Computed values

Formula  Case  Theory  Remark  Result
cyclo-C(CHC)CCCHCHCH adsorbed on Mo(321)  -  rev-vdW-DF2  this method missed its lab check  formation energy ΔE_f with respect to gaseous CH4 and H2 6.14 eV
O vacancy filled by one H in amorphous In-Ga-Zn oxide, In:Ga:Zn atomic ratio 2:3:1  mean over sites, E_F = E_CBM, vs. ½O2 and ½H2  DD-PBE0  a learned potential made the glass; not checked against measurements; some of its traps are shallow in r2SCAN, and may ionise in a larger cell  E^f (q = -1) 4.09 eV
CCHC adsorbed on the Ru(10-11) surface  -  RPBE//rev-vdW-DF2  the same calculation in rev-vdW-DF2 missed its lab check  formation energy ΔE_f with respect to gaseous CH4 and H2 3.91 eV
CH2NC on the mixed aluminum/cobalt-terminated CoAl (110) surface  -  r2SCAN+rVV10//rev-vdW-DF2  the same calculation in rev-vdW-DF2 missed its lab check; the slab's lower magnetic state isn't used  E_f [CH4(g)/NH3(g)/H2(g) reference] 3.20 eV
interstitial O2 molecule in a-InGaZnO of composition In:Ga:Zn = 2:1:1  at a site beside a void where it rests at charge 0 as a triplet O2 molecule, with O bonded to In at 2.61 Å, and O bonded to Zn at 2.30 Å, Fermi level at the conduction band minimum, against O2 gas  DFT-HSE06  a learned potential made the glass; not checked against measurements, and a related check on crystals missed; without dispersion; one site in one model  E^f (q = 0) 1.64 eV
atomic H adsorbed on Rh(111) precovered with 4.0 CH3C per nm²  1.01 nm² cell  optB88-vdW//rev-vdW-DF2  the same calculation in rev-vdW-DF2 missed its lab check on clean surfaces  formation energy referenced to gas-phase H2 -0.49 eV; ΔΔE_ads vs. clean surface (positive = weaker binding) -0.03 eV
substitutional N on the O site in amorphous In-Ga-O (In:Ga = 1:5)  in place of an O atom that was bonded to Ga at 1.82 and 1.85 Å and In at 2.13 Å, Fermi level at the bottom of the conduction band, with 1/2 N2 and 1/2 O2 as references  HISS  a learned potential made the glass; not checked against measurements, and a related check on crystals missed; a single hole may be bound too weakly; one site in one model  E^f (q = 0) 4.72 eV
Ir(acac)2 adsorbed on the Ir(211) surface  acac: acetylacetonate  r2SCAN+rVV10//rev-vdW-DF2  the same calculation in rev-vdW-DF2 missed its lab check  formation energy ΔE_f with respect to solid iridium and gaseous CH4, H2O and H2 8.09 eV
interstitial oxygen in amorphous InGaZnO4  at a site where it rests at charge 0 as a peroxide ion, with O bonded to Ga at 1.94 Å, Ga at 2.32 Å, and O bonded to Ga at 1.89 Å, Zn at 2.27 Å, Zn at 2.36 Å, Fermi level at the conduction band minimum, against ½O2  DD-PBE0  a learned potential made the glass; not checked against measurements, and a related check on crystals missed; a single hole may be bound too weakly; one site in one model  E^f (q = -1) 0.19 eV
Ti(HBr)NBr2 on the mixed nitrogen/titanium-terminated TiN (100) surface  -  r2SCAN+rVV10//rev-vdW-DF2  the same calculation in rev-vdW-DF2 missed its lab check; a bond is so stretched that an adsorbate may be little more than its pieces; some starts fell apart, so it may be short-lived  formation energy ΔE_f with respect to solid titanium and gaseous HBr, NH3 and H2 -5.78 eV
amorphous In-Zn-O (In:Zn = 1:5) containing one interstitial N2 molecule  mean of sites neighboring voids, ε_F at the CBM, chemical potential set by N2 gas  DFT-r2SCAN  a learned potential made the glass; not checked against measurements; without dispersion  E^f (q = 0) 1.48 eV
CH2CC on Si-terminated NbSi2(10-12)  -  optB88-vdW//rev-vdW-DF2  the same calculation in rev-vdW-DF2 missed its lab check  formation energy ΔE_f with respect to gaseous CH4 and H2 3.29 eV